According to DFT-PBEsol, the FeTa5(1 1 0) surface (P4/mmm, No. 123) (thickness t = 4.5 Å) has a highest spin magnetic moment among all atomic sites of 0.000 μB.

According to r2SCAN+rVV10, Sc substituting for Mo in 2H-MoTe2 (P63/mmc) (1 in 8) has a lattice parameter a of 3.594 angstrom, a unit-cell parameter c of 14.11 angstrom, a doped-site bond distance d_avg, averaged over the 6 nearest neighbours of 2.836 angstrom and a per-atom volume change ΔV/V0 of 2.477 %.

At the DFT-r2SCAN level, GaHgCdLiTe4 (I-4, No. 82) shows a formation energy of -0.56 eV/atom.

According to HSEsol, a slab cut parallel to the (11-20) plane of CuScO2 (about 10 Å thick, with indium in place of the outermost scandium) has an EA of 3.06 eV.

At the HSEsol level, Pt at the Ir position (PtIr) (11-fold site) in In2Ir3Zr2 (R-3m, No. 166) (8.33% Pt-doped) shows a density of states within about 0.4 eV of the Fermi energy of 0.207 states/eV per atom.

According to DFT-r2SCAN, Al at the B position (AlB) (6-fold site) in IrB3 (P63/mmc, No. 194) (on 1 of 54 sublattice sites) has a density of states within about 0.4 eV of the Fermi energy of 0.387 states/eV per atom.

According to PET-OMat-S (machine-learned potential), the L12 NiFe3(1 1 1) surface (thickness t = 6.0 Å) has a surface energy γ of 2.22 J m⁻².

At the PET-OMAD-S (machine-learned potential) level, Pt3Pb7 (Im-3m) shows an atomic volume of 24.9 Å³ per atom.

At the DFT-HSE06 level, Ga at the Ti position (GaTi) in TiHfN2O (I4mm, No. 107) (on 1 of 5 sublattice sites) shows a theoretical widest band gap in the vicinity of the Fermi level of 2.615 eV and a theoretical electronic gap between occupied and empty levels of 0.000 eV.

At the PET-OMat-S (machine-learned potential) level, Fe7Si (I4/mmm) shows a B0 of 156 GPa.

According to r2SCAN+rVV10, the BiSc3S6(0 1 0) surface (P21/m, No. 11) (thickness t = 5.6 Å) has a VBM depth below vacuum of 6.48 eV.

At the r2SCAN+D3(BJ) level, CdO (P63/m) shows a theoretical minimum vertical band gap of 0.492 eV. As measured, CdO (Fm-3m) has a smallest direct gap of 2.3 eV (approximate).

At the N12 level, the Pd2MgSr(11-20) surface (R-3m, No. 166) (thickness t = 9.0 Å) (remark: doubtful) shows a density of states within about 0.2 eV of the Fermi energy of 0.370 states/eV per atom.

At the DFT (LDA) level, Ta at the Rh position (TaRh) in B2 InRh (on 1 of 16 sublattice sites) (remark: doubtful: it includes the strain energy of another functional's geometry) shows a substitutional energy of 2.29 eV.

At the DFT-PBEsol level, neutral Zn on the La site (ZnLa) (3-fold site) in ZnAgIrLa2 (P-1, No. 2) (periodic cell with 30 atoms) shows a density of states within about 0.4 eV of the Fermi energy of 0.662 states/eV per atom.

At the DFT-PBEsol level, the neutral C interstitial (C_i) in Rh4MnLa2Ge3 (P-4m2, No. 115) (30-atom supercell, referenced to the pure elements) (remark: not the ground state) shows an E_f of 1.27 eV.